{"compound": "Al2CrS4", "space_group": "I-4, no. 82", "method": "r²SCAN + SOC", "m_orb(Cr) for M ∥ [0 0.05 1] [μ_B]": -0.035, "orbital moment μ_L of Cr for spins parallel to the a axis [μ_B]": -0.010}
{"compound": "Cu5Ir", "space_group": "C2/m, no. 12", "system": "193Ir Mössbauer spectrum", "method": "r²SCAN", "electric quadrupole splitting at the iridium nucleus [mm/s]": 0.78, "EFG V_zz (Ir) [×10²¹ V/m²]": 4.96, "Ir-site field-gradient asymmetry parameter": 0.39}
{"compound": "AuKSe2", "space_group": "P4/mbm, no. 127", "system": "p-type conduction", "method": "HSE06 + SOC", "Seebeck coefficient at 900 K and a carrier concentration of 1e+18 cm⁻³ [μV/K]": 762, "Seebeck coefficient at 900 K and a carrier concentration of 1e+19 cm⁻³ [μV/K]": 566, "Seebeck coefficient at 900 K and a carrier concentration of 1e+20 cm⁻³ [μV/K]": 371, "Seebeck coefficient at 900 K and a carrier concentration of 1e+21 cm⁻³ [μV/K]": 195}
{"compound": "CoFe2", "space_group": "I4/mmm, no. 139", "method": "r²SCAN + SOC", "orbital magnetic moment of iron with spins along c [μ_B]": 0.053, "orbital magnetic moment of cobalt with spins along c [μ_B]": 0.067, "orbital moment μ_L of Fe for spins parallel to the a axis [μ_B]": 0.052}
{"compound": "Ba2FeO5Y", "space_group": "Cmc21, no. 36", "method": "r²SCAN", "velocity of the slowest spin waves [km s⁻¹]": 0.25}
{"compound": "anatase (titanium dioxide)", "system": "Au_i center", "method": "r²SCAN with HSE06 band edges", "remark": "further charges may be stable", "classical NMP hole-capture barrier (initial charge state +1) [eV]": 0.37}
{"compound": "AsIrNa", "space_group": "P4/nmm, no. 129", "method": "r²SCAN", "EFG V_zz (Ir) [×10²¹ V/m²]": 5.03, "Ir-site field-gradient asymmetry parameter": 0.00}
{"compound": "Pm-3m Pd3Sn(111) on R-3m Ge4As2Te7(0001)", "method": "r²SCAN+rVV10 with HSE06 band edges", "remark": "this method failed a lab check: a barrier's change between two metals on one substrate", "φ_Bn [eV]": 0.05}
{"compound": "Li2PdAuCd4", "space_group": "P4/mmm", "system": "197Au Mössbauer spectrum", "method": "r²SCAN", "electric quadrupole splitting at the gold nucleus [mm/s]": -0.05}
{"compound": "BBaRu", "space_group": "P4/nmm, no. 129", "method": "r²SCAN+rVV10", "calculated bandgap [eV]": 0.00}
{"compound": "B2C2Mg", "space_group": "Cmce, no. 64", "system": "H_i center", "method": "HSE", "trap level E_t − E_v (+1/−1) [eV]": 1.28, "trap depth E_c − E_t (+1/−1) [eV]": 0.61}
{"compound": "Mn2MoNb3", "space_group": "P4/mmm, no. 123", "method": "r²SCAN + SOC", "magnetocrystalline anisotropy constant [MJ/m³]": -0.16, "anisotropy energy E_ani [meV per magnetic atom]": -0.046}
{"compound": "Hg2MgTe3", "space_group": "Cc, no. 9", "method": "r²SCAN+rVV10", "one-dimensional r.m.s. amplitude of vibration of magnesium atoms at 298 K [Å]": 0.154, "one-dimensional r.m.s. amplitude of vibration of mercury atoms at 298 K [Å]": 0.202, "one-dimensional r.m.s. amplitude of vibration of tellurium atoms at 298 K [Å]": 0.150}
{"compound": "F2H4N2Sn", "space_group": "C2/m, no. 12", "system": "calculated at 300 K", "method": "r²SCAN+rVV10", "median group velocity of heat-carrying phonons along the direction of lowest thermal conductivity [km s⁻¹]": 1.3}
{"compound": "As3Ga4Sb", "space_group": "P-43m, no. 215", "system": "As_Ga center", "method": "HSE", "remark": "further charges may be stable", "ZPL position for hole capture by a center of charge 0 [eV]": 0.57, "lattice reorganization energy λ (h⁺ capture, initial q = 0) [eV]": 0.15, "average phonon energy for hole capture in charge state 0 [meV]": 22, "PL peak position for radiative hole capture by the 0 charge state [eV]": 0.42, "full width at half maximum of the emission band at 300 K for hole capture at charge 0 [eV]": 0.21}
{"compound": "FrPtSb", "space_group": "P21/c, no. 14", "method": "r²SCAN+rVV10", "EFG V_zz (Pt) [×10²¹ V/m²]": -21.7, "Pt-site field-gradient asymmetry parameter": 0.57}
{"compound": "a-O0.75W0.25", "system": "Mn_W center", "method": "HSE", "remark": "this method failed its lab check; a learned potential made the glass", "site-to-site spread (1σ) of the (-3/-4) transition level above the valence band maximum [eV]": 0.47}
{"compound": "chalcopyrite silver indium sulfide", "system": "structure relaxed at the r²SCAN level", "method": "G₀W₀@HSE06", "calculated bandgap [eV]": 1.98, "expt.": "band gap 1.87 eV (chalcopyrite, 300 K)"}
{"compound": "wurtzite ZnO", "space_group": "P63mc", "system": "on the r2SCAN structure", "method": "evGW0", "calculated direct band gap [eV]": 3.51, "expt.": "band gap 3.4 eV (wurtzite, 300 K)"}
{"compound": "copper(I) azide", "space_group": "I41/a, no. 88", "system": "structure relaxed at the r²SCAN level", "method": "G₀W₀@PBE", "calculated bandgap [eV]": 2.78, "expt.": "band gap 4.17 eV"}
{"compound": "As2OS2", "space_group": "P1, no. 1", "method": "r²SCAN+rVV10 shifted to the HSE06 gap", "α at 589 nm (direct transitions only) [per μm]": 4.4, "theoretical maximum power conversion efficiency of a 0.5 μm thick solar cell from direct absorption [%]": 19.9}
{"compound": "CHf2Tl MAX phase", "system": "conduction electrons", "method": "HSE06 + SOC", "Seebeck coefficient at 600 K and a carrier concentration of 1e+18 cm⁻³ [μV/K]": 5, "Seebeck coefficient at 600 K and a carrier concentration of 1e+19 cm⁻³ [μV/K]": 5, "Seebeck coefficient at 600 K and a carrier concentration of 1e+20 cm⁻³ [μV/K]": 4, "Seebeck coefficient at 600 K and a carrier concentration of 1e+21 cm⁻³ [μV/K]": 1}
{"compound": "FePd(101) on top of PdF4(010)", "method": "r²SCAN+rVV10", "interfacial dipole shift [eV]": -5.05}
{"compound": "As2CuFe2H2O10", "space_group": "P-1, no. 2", "system": "calculated at 300 K", "method": "r²SCAN+U", "% of heat-carrying phonon scattering from 4ph processes": 12, "percentage contribution of tunneling to thermal conductivity": 7}
{"compound": "CrFe2Ir", "space_group": "I4/mmm, no. 139", "method": "r²SCAN", "EFG V_zz (Ir) [×10²¹ V/m²]": -15.4, "Ir-site field-gradient asymmetry parameter": 0.00, "Ir quadrupolar coupling magnitude [MHz]": 303, "highest zero-field quadrupole resonance frequency of the Ir nuclei [MHz]": 151}
{"compound": "Al5FeNi4", "space_group": "P4/mmm, no. 123", "method": "r²SCAN + SOC", "magnetocrystalline anisotropy constant [MJ/m³]": 0.0010, "anisotropy energy E_ani [meV per magnetic atom]": 0.0007}
{"compound": "TlMnAs3S6", "space_group": "P31c", "method": "r²SCAN", "T_MFA [K]": 186, "Θ_CW [K]": -190, "magnon bandwidth [meV]": 19, "max. magnon speed [km s⁻¹]": 9.6}
{"compound": "IrRhRuTa", "space_group": "Pmmm, no. 47", "method": "r²SCAN", "Ru quadrupolar coupling magnitude [MHz]": 11.2, "highest zero-field quadrupole resonance frequency of the Ru nuclei [MHz]": 2.99, "EFG V_zz (Ir) [×10²¹ V/m²]": -2.65, "Ir-site field-gradient asymmetry parameter": 0.44}
{"compound": "BFSe", "space_group": "R3m, no. 160", "system": "calculated at 300 K", "method": "r²SCAN+rVV10", "phononic part of the thermal conductivity for heat flow along the crystallographic a axis [W/m-K]": 24, "lattice thermal conductivity κ_l in the b direction [W/m-K]": 24}
{"compound": "Bi2Te3 monolayer on an Ag(110) electrode", "method": "r²SCAN+rVV10 with HSE06 band edges", "remark": "this method failed a lab check: a barrier's change between two contacts, against spectra", "φ_Bn [eV]": -0.989, "φ_Bp [eV]": 1.427}
{"compound": "BGa2Pt6", "space_group": "Fm-3m, no. 225", "method": "r²SCAN", "EFG V_zz (Pt) [×10²¹ V/m²]": -10.8, "Pt-site field-gradient asymmetry parameter": 0.00}
{"compound": "Ir(SO4)2", "space_group": "C2/m", "system": "193Ir Mössbauer spectrum", "method": "r²SCAN+rVV10", "electric quadrupole splitting at the iridium nucleus [mm/s]": -4.92, "EFG V_zz (Ir) [×10²¹ V/m²]": -29.4, "Ir-site field-gradient asymmetry parameter": 0.73}